First-principles data

Calculations on Pd at the Ru position (Pd_Ru) in rutile-type ruthenia (1/8 substitution) with r²SCAN+D3(BJ)-ATM yield a density of states within about 0.4 eV of the Fermi level of 0.518 states/eV per atom. Calculations on orthorhombic Zr-Ta-Co-Ga compound Zr11TaCo2Ga4 (Amm2, #38) with rev-vdW-DF2 yield a density of states within about 0.4 eV of the Fermi level of 1.075 states/eV per atom.